Computed values

triclinic PbCd3Se2S2 [P1] (Cm order with 54% unlike pairs) was studied in r²SCAN (remark: doubtful: it includes the strain energy of another functional's geometry), where its configurational energy relative to the ordered Cm structure containing 64% unlike pairs equals 18.70 meV atom⁻¹.
In experiments on Ge3Bi2Te6 (R-3m), a = 4.268 Å (trigonal) and the density is 7.111 g/cm³ (trigonal, calculated from lattice parameters). Within r²SCAN+rVV10, rhombohedral Ge3Bi2Te6 [R-3m] is found to have a lattice parameter along the a axis of 4.285 Å, a lattice constant c of 62.91 Å, a calculated density of 6.981 g/cm^3, an average nearest-neighbor distance ⟨dNN⟩ of 3.000 Å, a d_min(Te–first shell) of 2.969 Å and a maximum first-shell Te–neighbour separation r_max of 3.267 Å.
Within r²SCAN, tetragonal CaCu6As2 [P4/mmm] (+2.25% shear strain between [110] and [001]) is found to have an average nearest-neighbor distance ⟨dNN⟩ of 2.497 Å.
Within HSE, trigonal LaPtSbO6 [P312] (-0.8% biaxial strain in the (10-10) plane) is found to have a calculated lowest direct bandgap of 4.326 eV, a strain-induced change in total energy of 1.350 meV atom⁻¹ and an average in-plane stress (tensile positive) of -1.738 GPa.